DFT results

Compound; Symmetry; Method; Remark; Formation energy referenced to the P3m1 phases of CdHgSTe and CdHgSSe [meV/atom]
Cd3Hg3S3TeSe2; P31m; HSEsol; doubtful: it includes the strain energy of another functional's geometry; -0.211